An O atom (in CO2; bonded to C, and to 2 Hf of the surface) of reacted CO2 (turned into CH2NO2 (with NH2 from the slab, on Hf)) on monoclinic HfO2(001) after amination, with bridge-bonded NH2 at 3.8 nm⁻² and bridge-bonded OH at 3.8 nm⁻² (surface coverage 0.95 nm⁻²) was studied in PBEsol ΔSCF on r²SCAN+rVV10 geometries (remark: not checked against measurements; the surface is metastable, as it has a lower form; other products may be lower), where its O 1s binding energy minus that of O bonded to C in gaseous CO2 equals -4.56 eV. A random atom in amorphous InGaZnO_x (In/Ga/Zn molar ratio 2/3/1) (without defects) was studied in LAK ΔSCF on r²SCAN geometries (remark: not checked against measurements; a learned potential made the glass), where its site-averaged O 1s CLS (64 sites, site BE minus mean O BE in the defect-free film) equals -0.01 eV, its minimum ΔEB(O 1s) over 64 sites, referenced to the mean for O in the defect-free film equals -0.84 eV, its O 1s chemical shift with respect to the average O 1s binding energy in the defect-free film, highest of 64 sites equals 0.91 eV, its O 1s binding energy shift scatter (1σ, 64 sites) equals 0.45 eV, its mean O 1s binding-energy shift of the 7 sites coordinated by 2 Ga and 1 Zn, referenced to the mean for O in the defect-free film equals -0.06 eV and its mean O 1s binding-energy shift of the 3 sites coordinated by 2 Ga and 2 Zn, referenced to the mean for O in the defect-free film equals 0.32 eV.